Simulation summary

DFT-PBEsol gives the (001) surface of Mg₂Au₃Ag₄ in C2/m, no. 12 (8.1 Å film) a work function of 4.76 eV.